At the PBEsol level, a (110) slab of Nb2WMo intermetallic in F-43m (9.0 Å slab) shows a surface energy of 2.86 J/m2. According to r2SCAN, a (110) slab of V4Ru3Co intermetallic in P4/mmm (6.3 Å slab) (remark: doubtful) has a surface energy of 2.62 J/m2. According to r2SCAN, the (101) surface of RuNi2Ga3 in P4/mmm (8.4 Å film) has a surface energy of 1.96 J/m2. At the HSE06 level, the (100) surface of CoCrAs2 in Pmn21 (5.2 Å film) (remark: doubtful: it includes the strain energy of another functional's geometry) shows a surface energy of 1.22 J/m2.